First-principles data

According to PBE, hexagonal Mo1 N2 Ta1 (space group P63/mmc) has a density of states within about 0.2 eV of the Fermi level of 0.341 states/eV per atom.
At the PBE level, tetragonal Ag1 As4 Li1 Nd2 (space group P-4m2) (remark: doubtful) shows a density of states within about 0.2 eV of the Fermi level of 0.618 states/eV per atom and a spin polarisation near the Fermi level of 64.22 %.
According to PBE, hexagonal ordered Ru2Ge0.5Si0.5 (space group P-6m2) has a density of states within about 0.2 eV of the Fermi level of 1.292 states/eV per atom, a spin polarisation near the Fermi level of -34.31 % and a largest spin moment on one atom of 0.603 μB.
According to LDA, MnSbTe3 (space group C2/m) (remark: doubtful) has a density of states within about 0.2 eV of the Fermi level of 0.365 states/eV per atom.
According to r2SCAN, tetragonal Pb3 Si1 (space group P-4m2) has a density of states within about 0.2 eV of the Fermi level of 0.217 states/eV per atom and a mean Fermi velocity of 6.762 10⁵ m/s.
According to LDA, hexagonal Al2 C2 Cd3 Ge3 (space group P-6m2) (at 3 GPa) has a density of states within about 0.2 eV of the Fermi level of 0.417 states/eV per atom.
At the PBE level, tetragonal Ca1 O4 Sr1 V1 (space group I4mm) (+4.5% [001]/[110] shear strain) shows a density of states within about 0.2 eV of the Fermi level of 0.318 states/eV per atom, a spin polarisation near the Fermi level of 82.89 %, a largest spin moment on one atom of 0.620 μB, an energy relative to the unstrained cell of 5.577 meV/atom and a shear stress of 3.139 GPa.
At the PBE+D3(BJ) level, hexagonal Ta1 Te2 (space group P63/mmc) shows a density of states within about 0.2 eV of the Fermi level of 0.926 states/eV per atom.
According to PBEsol, CuInCr2Se6 (space group R3) has a density of states within about 0.2 eV of the Fermi level of 0.398 states/eV per atom, a spin polarisation near the Fermi level of 55.05 % and a largest spin moment on one atom of 2.423 μB.
At the WC level, a 2D sheet of As1 Cl1 Ta1 (uniaxially strained by +3.2% along a shortest lattice vector, transverse dimensions unchanged) shows a density of states within about 0.2 eV of the Fermi level of 0.607 states/eV per atom.
At the r2SCAN level, 1T-RhTe2 (space group P-3m1) shows a density of states within about 0.2 eV of the Fermi level of 0.541 states/eV per atom and a mean Fermi velocity of 6.186 10⁵ m/s.
At the RPBE level, cubic Ni1 Ru2 (space group Fm-3m) (at the lattice parameters of Fe2Ni) shows a density of states within about 0.2 eV of the Fermi level of 1.617 states/eV per atom, a mean Fermi velocity of 3.494 10⁵ m/s and a largest spin moment on one atom of 0.000 μB.